DFT results

## Cu1 F6 Li1 Sn1 (P312)
r²SCAN results
formation energy: -2.5 eV per atom

## Ni7Cd2B7 (Cmcm)
r²SCAN results
density: 7.80 g/cm³
energy above competing phases: 32 meV/atom
cohesive energy: 5.06 eV/atom
states at Fermi level: 0.31 per eV per atom

## Al3 As4 Zn1 (P6$_{3}$mc), (0001) slab
r²SCAN results
surface energy: 0.8 J/m²

## Ba1 O11 Ta2 V2 (R$\bar{3}$m)
r²SCAN results
density: 5.13 g/cm³
energy above competing phases: -21 meV/atom
cohesive energy: 6.65 eV/atom